compound	space group	case	functional	principal ¹³C hyperfine value (smallest in size) [MHz]	principal ¹³C hyperfine value (middle in size) [MHz]	principal ¹³C hyperfine value (largest in size) [MHz]	core-polarization part of the isotropic ¹³C hyperfine coupling [MHz]
diamond (C)	-	complex of a C interstitial and substitutional Ge, charge +1, spin 1/2, about C1 symmetry, nucleus: C with 3 C at 1.30 to 1.39 Å, part of the defect, 1.3 Å from the atom with the most spin	HSE06	-17.6	19.1	-22.0	-14.0
4H-SiC	P63mc	Cl on C's site next to Ti on Si's site, 4H polytype, charge +2, spin 1/2, on the quasi-cubic site of C and the quasi-cubic site of Si, about Cs symmetry, nucleus: C with 3 Si at 1.83 to 1.88 Å and 1 Ti at 1.96 Å, 1.96 Å from the atom with the most spin	HSE06	-7.56	-9.21	-10.6	2.92